Simulation summary

r²SCAN+rVV10 predicts that the band of the skeletal bend at N bonded to two C and Hf (mixed with the skeletal bend at Hf bonded to three N and Si; the 3rd highest in wavenumber of 3 such; 2 modes per cell) at the reacting site after the step Si-H* + Hf(NEt2)4 → Si-Hf(NEt2)3* + HNEt2 on dimerized Si(100) slab (2×1 reconstruction, one terminal H per dimer atom) (A_cell = 1.2 nm²) (remark: the product may have lower forms) has an intensity-weighted band centre (harmonic) of 387 cm-1 and a harmonic wavenumber after deuteration (H → D) of 338 cm-1.